{"formula": "lead sulfide", "case": "isolated sheet, on the lattice of PbSe", "xc": "DFT-PBEsol", "average nearest-neighbour interatomic distance [angstrom]": 2.632, "geometric thickness (center to center of the outermost atoms) [angstrom]": 2.702, "⟨d_NN⟩ (S site, 5-fold coordination) [angstrom]": 2.971}
{"formula": "Pb₂Si₃C₂Ge₃", "sg": "No. 44", "case": "on the lattice of Sn2Si3C2Ge3", "xc": "DFT-PBE", "average nearest-neighbour interatomic distance [angstrom]": 2.182, "average Pb-site bond length (first coordination sphere) [angstrom]": 2.602}
{"formula": "WMo₂N₃", "sg": "No. 12", "case": "+3.6% shear strain between [100] and [010]", "xc": "DFT (r2SCAN)", "average nearest-neighbour interatomic distance [angstrom]": 2.144, "minimum distance from W to its nearest neighbors [angstrom]": 2.132, "largest W–ligand distance in the first coordination shell [angstrom]": 2.201}
{"formula": "TaCo₃", "sg": "No. 166", "case": "+2.4% biaxial strain in the (0001) plane, other dimensions held", "xc": "DFT-PBEsol", "average nearest-neighbour interatomic distance [angstrom]": 2.491, "minimum distance from Ta to its nearest neighbors [angstrom]": 2.561, "largest Ta–ligand distance in the first coordination shell [angstrom]": 2.609}
{"formula": "aluminum nitride", "case": "on the lattice of GaN", "xc": "DFT-PBEsol", "average nearest-neighbour interatomic distance [angstrom]": 1.942, "⟨d_NN⟩ (Al site, 4-fold coordination) [angstrom]": 1.948}
{"formula": "Ba₂ZrSnO₆", "sg": "No. 225", "case": "on the lattice of Ba2TiSnO6", "xc": "DFT-PBEsol", "average nearest-neighbour interatomic distance [angstrom]": 2.189, "⟨d_NN⟩ (Zr site, 6-fold coordination) [angstrom]": 2.033}
{"formula": "SrAl₂HfO₆", "sg": "No. 123", "case": "on the lattice of BaAl2HfO6", "xc": "DFT (r2SCAN)", "average nearest-neighbour interatomic distance [angstrom]": 2.000, "⟨d_NN⟩ (Sr site, 12-fold coordination) [angstrom]": 2.766}
{"formula": "Zr₂S₂SeTe", "case": "isolated sheet, +1.5% biaxial strain in its plane", "xc": "DFT-PBE", "average nearest-neighbour interatomic distance [angstrom]": 2.656, "geometric thickness (center to center of the outermost atoms) [angstrom]": 3.237, "minimum distance from Zr to its nearest neighbors [angstrom]": 2.561, "largest Zr–ligand distance in the first coordination shell [angstrom]": 2.945}
{"formula": "zirconium trichloride", "sg": "No. 193", "case": "+1.6% biaxial strain in the (0001) plane, other dimensions held", "xc": "r2SCAN+D3(BJ)", "average nearest-neighbour interatomic distance [angstrom]": 2.546, "minimum distance from Zr to its nearest neighbors [angstrom]": 2.546, "largest Zr–ligand distance in the first coordination shell [angstrom]": 2.546}
{"formula": "TaWS4", "case": "sheet, +1.2% biaxial strain in its plane", "xc": "DFT-PBE", "average nearest-neighbour interatomic distance [angstrom]": 2.444, "geometric thickness (center to center of the outermost atoms) [angstrom]": 3.110, "minimum distance from Ta to its nearest neighbors [angstrom]": 2.467, "largest Ta–ligand distance in the first coordination shell [angstrom]": 2.490}
{"formula": "MgZnO₂", "sg": "No. 123", "case": "-4.5% uniaxial strain along [100], other dimensions held", "xc": "DFT-PBEsol", "average nearest-neighbour interatomic distance [angstrom]": 2.077, "minimum distance from Mg to its nearest neighbors [angstrom]": 2.077, "largest Mg–ligand distance in the first coordination shell [angstrom]": 2.119}
{"formula": "FeCo₂S₄", "sg": "No. 12", "case": "on the lattice of FeCo2Se4", "xc": "DFT-PBE", "average nearest-neighbour interatomic distance [angstrom]": 2.336, "average S-site bond length (first coordination sphere) [angstrom]": 2.409}
{"formula": "CeTe3", "case": "sheet, -2% biaxial strain in its plane", "xc": "DFT (LDA)", "average nearest-neighbour interatomic distance [angstrom]": 3.070, "geometric thickness (center to center of the outermost atoms) [angstrom]": 9.028, "minimum distance from Te to its nearest neighbors [angstrom]": 3.001, "largest Te–ligand distance in the first coordination shell [angstrom]": 3.254}
{"formula": "CdZnTe₂", "sg": "No. 160", "case": "on the lattice of HgZnTe2", "xc": "DFT-PBE", "average nearest-neighbour interatomic distance [angstrom]": 2.731, "⟨d_NN⟩ (Cd site, 4-fold coordination) [angstrom]": 2.836}
{"formula": "Sr2TaSnO6", "sg": "P4/mmm", "case": "on the lattice of Ba2TaSnO6", "xc": "DFT-PBE", "average nearest-neighbour interatomic distance [angstrom]": 2.227, "⟨d_NN⟩ (Sr site, 12-fold coordination) [angstrom]": 2.987}
{"formula": "SrCd₂As₂", "sg": "No. 164", "case": "+3% uniaxial strain along [1-100], other dimensions held", "xc": "DFT-PBEsol", "average nearest-neighbour interatomic distance [angstrom]": 2.819, "minimum distance from Cd to its nearest neighbors [angstrom]": 2.731, "largest Cd–ligand distance in the first coordination shell [angstrom]": 2.814}
{"formula": "natrite (sodium carbonate)", "case": "+2.4% biaxial strain in the (001) plane, other dimensions held", "xc": "DFT-PBE", "average nearest-neighbour interatomic distance [angstrom]": 1.706, "minimum distance from Na to its nearest neighbors [angstrom]": 2.386, "largest Na–ligand distance in the first coordination shell [angstrom]": 2.786}
{"formula": "LaIrP", "sg": "No. 109", "case": "-2.25% biaxial strain in the (110) plane, other dimensions held", "xc": "DFT (r2SCAN)", "average nearest-neighbour interatomic distance [angstrom]": 2.585, "minimum distance from Ir to its nearest neighbors [angstrom]": 2.352, "largest Ir–ligand distance in the first coordination shell [angstrom]": 2.352}
{"formula": "Pd₃Cd₃Sb₂", "sg": "No. 6", "case": "+3% biaxial strain in the (010) plane, other dimensions held", "xc": "DFT-PBEsol", "average nearest-neighbour interatomic distance [angstrom]": 2.776, "minimum distance from Sb to its nearest neighbors [angstrom]": 2.705, "largest Sb–ligand distance in the first coordination shell [angstrom]": 3.352}
{"formula": "ErNi2Si2", "sg": "I4/mmm", "case": "+3% biaxial strain in the (100) plane, other dimensions held", "xc": "DFT-PBEsol", "average nearest-neighbour interatomic distance [angstrom]": 2.450, "minimum distance from Ni to its nearest neighbors [angstrom]": 2.295, "largest Ni–ligand distance in the first coordination shell [angstrom]": 2.326}
{"formula": "Mg₃FeF₈", "sg": "No. 65", "case": "+1.8% shear strain between [010] and [100]", "xc": "DFT-PBEsol", "average nearest-neighbour interatomic distance [angstrom]": 1.993, "minimum distance from F to its nearest neighbors [angstrom]": 1.979, "largest F–ligand distance in the first coordination shell [angstrom]": 2.093}
{"formula": "Nb7CrN8", "sg": "P-3m1", "case": "on the lattice of Mo7CrN8", "xc": "DFT-PBEsol", "average nearest-neighbour interatomic distance [angstrom]": 2.115, "⟨d_NN⟩ (Nb site, 6-fold coordination) [angstrom]": 2.151}
{"formula": "Ta₄PI", "sg": "No. 99", "xc": "rev-vdW-DF2", "remark": "doubtful", "average nearest-neighbour interatomic distance [angstrom]": 2.738}
{"formula": "ZnTe", "sg": "P63mc", "case": "+2% biaxial strain in the (0001) plane, other dimensions held", "xc": "DFT-PBEsol", "average nearest-neighbour interatomic distance [angstrom]": 2.651, "minimum distance from Zn to its nearest neighbors [angstrom]": 2.647, "largest Zn–ligand distance in the first coordination shell [angstrom]": 2.670}
{"formula": "Hf₅AlSiC₃", "sg": "No. 160", "case": "+2% biaxial strain in the (0001) plane, other dimensions held", "xc": "DFT-PBEsol", "average nearest-neighbour interatomic distance [angstrom]": 2.403, "minimum distance from Al to its nearest neighbors [angstrom]": 3.019, "largest Al–ligand distance in the first coordination shell [angstrom]": 3.322}
{"formula": "WSnS₄", "sg": "No. 187", "case": "on the lattice of WReS4", "xc": "r2SCAN+D3(BJ)", "average nearest-neighbour interatomic distance [angstrom]": 2.445, "⟨d_NN⟩ (Sn site, 6-fold coordination) [angstrom]": 2.481}
{"formula": "Co₂Au₃In₃", "sg": "No. 156", "case": "+3% uniaxial strain along [0001], other dimensions held", "xc": "rVV10", "average nearest-neighbour interatomic distance [angstrom]": 2.670, "minimum distance from Au to its nearest neighbors [angstrom]": 2.489, "largest Au–ligand distance in the first coordination shell [angstrom]": 3.082}
{"formula": "gallium phosphide", "sg": "No. 186", "case": "on the lattice of GaAs", "xc": "DFT-PBE", "average nearest-neighbour interatomic distance [angstrom]": 2.485, "⟨d_NN⟩ (P site, 4-fold coordination) [angstrom]": 2.490}
{"formula": "cubic cesium lead bromide", "case": "+1.5% biaxial strain in the (001) plane, other dimensions held", "xc": "DFT (LDA)", "average nearest-neighbour interatomic distance [angstrom]": 3.156, "minimum distance from Cs to its nearest neighbors [angstrom]": 4.122, "largest Cs–ligand distance in the first coordination shell [angstrom]": 4.153}
{"formula": "SnGeSeTe", "sg": "No. 160", "case": "+3% uniaxial strain along [0001], other dimensions held", "xc": "DFT-PBE", "average nearest-neighbour interatomic distance [angstrom]": 2.863, "minimum distance from Sn to its nearest neighbors [angstrom]": 2.859, "largest Sn–ligand distance in the first coordination shell [angstrom]": 2.859}
{"formula": "SnTi5N8", "sg": "R-3m", "case": "on the lattice of SnGe5N8", "xc": "DFT-PBE", "average nearest-neighbour interatomic distance [angstrom]": 1.958, "average Ti-site bond length (first coordination sphere) [angstrom]": 2.009}
{"formula": "Cd₂ZnSe₃", "sg": "No. 156", "case": "+1.5% biaxial strain in the (11-20) plane, other dimensions held", "xc": "DFT-PBEsol", "average nearest-neighbour interatomic distance [angstrom]": 2.563, "minimum distance from Zn to its nearest neighbors [angstrom]": 2.469, "largest Zn–ligand distance in the first coordination shell [angstrom]": 2.555}